DFT results

| compound | space group | functional | result |
|---|---|---|---|
| monoclinic Nb₄CoC₂S₄ | P2/m, #10 | r2SCAN | cobalt 3d density of states at the Fermi energy per eV per cobalt atom 0.68; niobium 4d density of states at the Fermi energy per eV per niobium atom 0.36; carbon 2p density of states at the Fermi energy per eV per carbon atom 0.064; sulfur 3p density of states at the Fermi energy per eV per sulfur atom 0.15 |
| hexagonal Ni₆LiSi₆ | P6/mmm, #191 | r2SCAN | nickel 3d density of states at the Fermi energy per eV per nickel atom 0.26; silicon 3p density of states at the Fermi energy per eV per silicon atom 0.16 |
| LuPdIn | P-62m | r2SCAN | lutetium 5d density of states at the Fermi energy per eV per lutetium atom 0.97; lutetium 4f density of states at the Fermi energy per eV per lutetium atom 0.003; palladium 4d density of states at the Fermi energy per eV per palladium atom 0.17; indium 5s density of states at the Fermi energy per eV per indium atom 0.035; indium 5p density of states at the Fermi energy per eV per indium atom 0.70 |
| rhombohedral Ag₉Ca₂Sr | R3̄m, #166 | r2SCAN | strontium 4d density of states at the Fermi energy per eV per strontium atom 0.44; calcium 3d density of states at the Fermi energy per eV per calcium atom 0.43; silver 4d density of states at the Fermi energy per eV per silver atom 0.038 |
| La2Zr3Sn4 | P21/c | r2SCAN | lanthanum 5d density of states at the Fermi energy per eV per lanthanum atom 0.83; lanthanum 4f density of states at the Fermi energy per eV per lanthanum atom 0.069; zirconium 4d density of states at the Fermi energy per eV per zirconium atom 1.15; tin 5s density of states at the Fermi energy per eV per tin atom 0.008; tin 5p density of states at the Fermi energy per eV per tin atom 0.13 |
| monoclinic PtNi₈W₂ | C2/m, #12 | r2SCAN | tungsten 5d density of states at the Fermi energy per eV per tungsten atom 0.56; nickel 3d density of states at the Fermi energy per eV per nickel atom 0.72; platinum 5d density of states at the Fermi energy per eV per platinum atom 0.37 |
| orthorhombic SnGa₅La₁₂ | Immm, #71 | r2SCAN | lanthanum 5d density of states at the Fermi energy per eV per lanthanum atom 0.89; lanthanum 4f density of states at the Fermi energy per eV per lanthanum atom 0.078; gallium 4s density of states at the Fermi energy per eV per gallium atom 0.017; gallium 4p density of states at the Fermi energy per eV per gallium atom 0.32; tin 5s density of states at the Fermi energy per eV per tin atom 0.006; tin 5p density of states at the Fermi energy per eV per tin atom 0.15 |
| tetragonal NiHf₂ | I4/mcm, #140 | r2SCAN | hafnium 5d density of states at the Fermi energy per eV per hafnium atom 0.69; nickel 3d density of states at the Fermi energy per eV per nickel atom 0.28 |
| hexagonal AlZnNi₆ | P6̄m2, #187 | r2SCAN | nickel 3d density of states at the Fermi energy per eV per nickel atom 0.71; zinc 3d density of states at the Fermi energy per eV per zinc atom 0.011; aluminum 3p density of states at the Fermi energy per eV per aluminum atom 0.17 |
| monoclinic PtLa₂Ge₆ | C2/m, #12 | r2SCAN | lanthanum 5d density of states at the Fermi energy per eV per lanthanum atom 0.44; lanthanum 4f density of states at the Fermi energy per eV per lanthanum atom 0.046; platinum 5d density of states at the Fermi energy per eV per platinum atom 0.19; germanium 4s density of states at the Fermi energy per eV per germanium atom 0.016; germanium 4p density of states at the Fermi energy per eV per germanium atom 0.11 |
| orthorhombic Ga₂PdSc₆ | Immm, #71 | r2SCAN | scandium 3d density of states at the Fermi energy per eV per scandium atom 0.59; palladium 4d density of states at the Fermi energy per eV per palladium atom 0.079; gallium 4s density of states at the Fermi energy per eV per gallium atom 0.013; gallium 4p density of states at the Fermi energy per eV per gallium atom 0.49 |
| hexagonal CuScGe | P6̄2m, #189 | r2SCAN | scandium 3d density of states at the Fermi energy per eV per scandium atom 0.30; copper 3d density of states at the Fermi energy per eV per copper atom 0.035; germanium 4s density of states at the Fermi energy per eV per germanium atom 0.003; germanium 4p density of states at the Fermi energy per eV per germanium atom 0.078 |
| triclinic GaFeLa₄ | P1̄, #2 | r2SCAN | lanthanum 5d density of states at the Fermi energy per eV per lanthanum atom 0.74; lanthanum 4f density of states at the Fermi energy per eV per lanthanum atom 0.097; iron 3d density of states at the Fermi energy per eV per iron atom 0.59; gallium 4s density of states at the Fermi energy per eV per gallium atom 0.030; gallium 4p density of states at the Fermi energy per eV per gallium atom 0.43 |
| C15 Fe₂Ti | - | r2SCAN | titanium 3d density of states at the Fermi energy per eV per titanium atom 0.77; iron 3d density of states at the Fermi energy per eV per iron atom 0.45 |
| Sc6MnIn2 | P-62m | r2SCAN | scandium 3d density of states at the Fermi energy per eV per scandium atom 0.79; manganese 3d density of states at the Fermi energy per eV per manganese atom 0.55; indium 5s density of states at the Fermi energy per eV per indium atom 0.015; indium 5p density of states at the Fermi energy per eV per indium atom 0.24 |
| orthorhombic Sn₅Sc₆ | Ibam, #72 | r2SCAN | scandium 3d density of states at the Fermi energy per eV per scandium atom 0.86; tin 5s density of states at the Fermi energy per eV per tin atom 0.018; tin 5p density of states at the Fermi energy per eV per tin atom 0.32 |